DFT results

Crystal, Symmetry, Theory, E_f [eV atom⁻¹]
W2GaC, R3m, RPA@r2SCAN, 0.1
Ga4CdAs4Te, No. 160, optB88-vdW, -0.3